Simulation summary

Li4CaB2O6 (Pnnm), +1.5% biaxial strain in the (100) plane by PBE => longest Ca bond length in the first coordination shell 2.448 Å, (100) out-of-plane strain -1.116 %